compound; space group; case; functional; remark; result
α-Al2O3; R-3c; Ta on Al's site, charge 0, spin 1, about C3 symmetry; DD-PBE0 on HSE06 geometries; -; "combined contribution of all aluminum atoms to the net spin magnetisation 0.07 electrons; combined contribution of all oxygen atoms to the net spin magnetisation 0.51 electrons; combined contribution of all tantalum atoms to the net spin magnetisation 1.42 electrons"
monoclinic zirconium oxide; -; Ga at the Zr position next to Al at the Zr position (Ga(Zr)–Al(Zr)), q = -1, S = 1/2, approximately C1 symmetry; r2SCAN on HSE06 geometries; this charge is never the stable one; "combined contribution of all aluminum atoms to the net spin magnetisation -0.01 electrons; combined contribution of all gallium atoms to the net spin magnetisation 0.00 electrons; combined contribution of all oxygen atoms to the net spin magnetisation 1.03 electrons; combined contribution of all zirconium atoms to the net spin magnetisation -0.01 electrons"
AlN (aluminium nitride); -; Zn at the Al position (Zn(Al)), spin-1/2 defect with charge 0 in a roughly C_3v configuration; r2SCAN on HSE06 geometries; -; "combined contribution of all aluminum atoms to the net spin magnetisation 0.00 electrons; combined contribution of all nitrogen atoms to the net spin magnetisation 0.94 electrons; combined contribution of all zinc atoms to the net spin magnetisation 0.05 electrons"
monoclinic hafnium dioxide; -; Li interstitial next to Al at the Hf position (Li(i)–Al(Hf)), q = +1, S = 1/2, approximately C1 symmetry; HSE06 hybrid DFT; -; "combined contribution of all aluminum atoms to the net spin magnetisation -0.01 electrons; combined contribution of all hafnium atoms to the net spin magnetisation -0.02 electrons; combined contribution of all lithium atoms to the net spin magnetisation 0.00 electrons; combined contribution of all oxygen atoms to the net spin magnetisation 1.03 electrons"
zircon-type ZrSiO4; -; Al at the Si position next to Al at the Si position (Al(Si)–Al(Si)), q = -1, S = 1/2, approximate Cs symmetry; DD-PBE0 on HSE06 geometries; this charge is never the stable one; "combined contribution of all aluminum atoms to the net spin magnetisation -0.01 electrons; combined contribution of all oxygen atoms to the net spin magnetisation 1.03 electrons; combined contribution of all silicon atoms to the net spin magnetisation 0.00 electrons; combined contribution of all zirconium atoms to the net spin magnetisation -0.02 electrons"
HfZrO4 (hafnium zirconate); Pc; Al at the Hf position next to Al at the Hf position (Al(Hf)–Al(Hf)), polar o-phase, (001) planes stacked Hf/Zr/Hf/Zr, q = -1, spin state S = 1/2, local symmetry ~C1; r2SCAN on HSE06 geometries; this charge is never the stable one; "combined contribution of all aluminum atoms to the net spin magnetisation -0.01 electrons; combined contribution of all hafnium atoms to the net spin magnetisation 0.00 electrons; combined contribution of all oxygen atoms to the net spin magnetisation 1.02 electrons; combined contribution of all zirconium atoms to the net spin magnetisation -0.01 electrons"
h-BN; P63/mmc; Al on B's site next to Be on B's site, at the measured lattice, charge 0, spin 1/2, about C1 symmetry; HSE06 hybrid DFT; -; "combined contribution of all aluminum atoms to the net spin magnetisation 0.01 electrons; combined contribution of all boron atoms to the net spin magnetisation 0.01 electrons; combined contribution of all beryllium atoms to the net spin magnetisation 0.01 electrons; combined contribution of all nitrogen atoms to the net spin magnetisation 0.97 electrons"